Simulation summary

1. ordered Sn0.75Ge0.25 (C2/m, #12): DFT-r2SCAN avg. distance from Sn to its 4 NNs 2.782 angstrom
2. Pb3SnGe2Si2 (C2, #5): DFT-r2SCAN avg. distance from Sn to its 4 NNs 2.737 angstrom, avg. distance from Pb to its 4 NNs 2.829 angstrom
3. ordered MgSn0.75Ge0.25N2 (P1, #1): DFT-r2SCAN avg. distance from Sn to its 4 NNs 2.064 angstrom
4. Si6Sn2CGe3 (Fmm2, #42): DFT-r2SCAN avg. distance from Sn to its 4 NNs 2.579 angstrom
5. ordered ZnSn0.5Ge0.5P0.5As1.5 (P1, #1): DFT-HSE06 avg. distance from Sn to its 4 NNs 2.582 angstrom
6. ordered Si0.5Sn0.375Ge0.125 (P1, #1): DFT-HSE06 avg. distance from Sn to its 4 NNs 2.666 angstrom
7. PbSn3Ge8 (Cm, #8): DFT-PBEsol avg. distance from Sn to its 4 NNs 2.730 angstrom, avg. distance from Pb to its 4 NNs 2.779 angstrom
8. Sn3AlC3N (Pm, #6): DFT-HSE06 avg. distance from Sn to its 4 NNs 2.145 angstrom
9. ordered SrSn0.5Si0.5O3 (P2_1, #4): DFT-r2SCAN avg. distance from Sn to its 4 NNs 1.987 angstrom
10. Sn5In3Ag2Au2 (Fmm2, #42): DFT-r2SCAN avg. distance from Sn to its 4 NNs 2.888 angstrom
11. SnS2 (P2_1, #4): DFT-HSE06 avg. distance from Sn to its 4 NNs 2.408 angstrom
12. ordered CdSnP0.5Sb1.5 (C2, #5): DFT-r2SCAN avg. distance from Sn to its 4 NNs 2.761 angstrom